{"compound": "NiAs-type chromium monotelluride", "system": "shear strain of +1.5% between the [11-20] and [0001] directions", "method": "DFT-LDA", "density of states within about 0.2 eV of the Fermi energy [states/eV per atom]": 0.737, "avg. Fermi velocity vF [10⁵ m/s]": 3.719, "near-EF spin polarization [%]": 37.54, "highest spin magnetic moment among all atomic sites [μB]": 3.377, "strain energy per atom [meV atom⁻¹]": 0.798, "τ_shear [GPa]": 0.820, "lab value": "unstrained CrTe (NiAs type, P63/mmc): ordered moment 2.45 μB (for Cr)"}